Computed values

Compound  Symmetry  System  Functional  ΔE<sub>sub</sub> [eV]
Ca3SiO  Imma  Se substituting for Si, 1 in 6  HSE06  -0.39
AlB2-type niobium diboride  P6/mmm  In substitutional on Nb, 1/8 substitution  MACE-MPA-0 (machine-learned potential)  5.18
monoclinic Zr<sub>5</sub>TaSb<sub>2</sub>  C2/c  P substitutional on Sb, 1/8 substitution  PET-OMat-S (machine-learned potential)  -0.56
tetragonal NiCu<sub>6</sub>Al  P4/mmm  Pt substitutional on Cu (next to 2 Al, 8 Cu and 2 Ni), 1/24 substitution  MACE-MPA-0 (machine-learned potential)  -0.88